Simulation summary

At the HSE06 level, Cs3RbPd2Te4 (C2) (under 4 GPa) shows a calculated band gap of 1.19 eV.
According to r²SCANh, zinc-blende BP (F-43m) (-3.6% uniaxial strain along [001]) has a calculated band gap of 1.23 eV. In experiments on unstrained BP (F-43m), the band gap is 2.0 eV (298 K).